DFT results

PBE+D3 gives a two-dimensional structure of SbBiSeTe2 (parallel-stacked bilayer, Te on top of Se) (remark: doubtful) a VBM depth below vacuum of 5.08 eV.

HSE06@PBE predicts that a two-dimensional structure of WSeTe (parallel-stacked bilayer, Se on top of W) (remark: doubtful) has a VBM depth below vacuum of 4.28 eV.

DFT (PBE) predicts that a two-dimensional structure of TiSe2 (parallel-stacked bilayer, Se on top of Se) has a VBM depth below vacuum of 5.94 eV.

DFT-LDA predicts that a sheet of GeBi2Te4 (two layers, turned 180°, Te over Bi) (remark: doubtful: the smearing may have much effect on the result) has a VBM depth below vacuum of 4.43 eV.

DFT (PBE) predicts that a two-dimensional structure of WTe2 (parallel-stacked bilayer, Te on top of Te) has a VBM depth below vacuum of 4.66 eV.

HSE06@PBE predicts that a two-dimensional structure of PbSe (parallel-stacked bilayer, Pb on top of Se) (remark: doubtful) has a VBM depth below vacuum of 6.64 eV.

DFT (r2SCAN) gives a two-dimensional structure of InScSTe2 (bilayer, twist angle 180°, S above subsurface Te) (remark: doubtful) a VBM depth below vacuum of 5.21 eV.

PBE+D3(BJ) gives a sheet of In2SeS (remark: doubtful) a VBM depth below vacuum of 6.31 eV.

revPBE+D3(BJ) gives a sheet of GaSe a VBM depth below vacuum of 5.77 eV.

DFT-LDA predicts that a two-dimensional structure of PtSe2 (parallel-stacked bilayer, Se on top of Se) has a VBM depth below vacuum of 5.55 eV.

hybrid DFT (HSE06) predicts that a two-dimensional structure of BP (two stacked monolayers, same orientation, boron over hollow sites) (remark: doubtful) has a VBM depth below vacuum of 5.27 eV.

SCAN gives a sheet of InGaS2 (two layers, turned 180°, S over a hollow) (remark: doubtful) a VBM depth below vacuum of 5.86 eV.

r2SCAN+D3(BJ) gives a two-dimensional structure of Sb2SSeTe (2L, θ = 180°, Te atop Sb) (remark: doubtful) a VBM depth below vacuum of 5.93 eV.

HSE06@PBE predicts that a two-dimensional structure of CdI2 (parallel-stacked bilayer, I on top of Cd) has a VBM depth below vacuum of 6.83 eV.

r2SCAN+D3(BJ) gives a sheet of BiSbSe2Te (two layers, turned 180°, Se over Se) a VBM depth below vacuum of 5.60 eV.

PBE+D3(BJ) predicts that a two-dimensional structure of WS2 (2L, θ = 180°, S atop W) has a VBM depth below vacuum of 5.25 eV.

PBEsol+D3 gives a two-dimensional structure of InS (double layer, interlayer rotation 180°, S–S eclipsed across the interface) a VBM depth below vacuum of 6.33 eV.

DFT-LDA predicts that a two-dimensional structure of ZrS2 has a VBM depth below vacuum of 6.55 eV.

r2SCAN+D4 gives a two-dimensional structure of ordered AlSe0.5S0.5 (parallel-stacked bilayer, Se on top of S) a VBM depth below vacuum of 6.14 eV.

PBE+D3(BJ) gives a two-dimensional structure of BiSbTe3 (2L, θ = 180°, Te atop Bi) (remark: doubtful) a VBM depth below vacuum of 4.89 eV.

HSE03 gives a sheet of GeBiSbS4 (remark: doubtful) a VBM depth below vacuum of 6.45 eV.

rev-vdW-DF2 predicts that a two-dimensional structure of MoSeTe (two stacked monolayers, same orientation, tellurium over hollow sites) (remark: doubtful) has a VBM depth below vacuum of 5.75 eV.

PBE0@PBE predicts that a sheet of Bi2Se2Te (two layers, parallel, Se over Bi) has a VBM depth below vacuum of 6.14 eV.

hybrid DFT (HSE06) predicts that a two-dimensional structure of Bi2Te2Se has a VBM depth below vacuum of 5.75 eV.